Simulation summary

formula	case	functional	remark	E(TS) − E(adsorbed reactants) [eV]	transition-state energy relative to the separated reactants [eV]	reverse barrier height measured from the adsorbed product state [eV]	largest forward energy span between any two states of the reaction profile, including desorption [eV]
(101)-oriented α-cristobalite SiO2 with 4.9 single surface silanol groups per square nanometer	etch step (*NH)SiF2(CH3) + HF(g) + H2O(g) → *NH2 + H2O(g) + SiF3(CH3)(g) (HF breaking the last Si-N back bond, with H2O as the proton's relay), simulation box with 1.63 nm² in-plane area	HSE06-D3(BJ)//r²SCAN+rVV10	r2SCAN+rVV10 missed its lab check on barriers	0.72	-0.61	0.64	0.90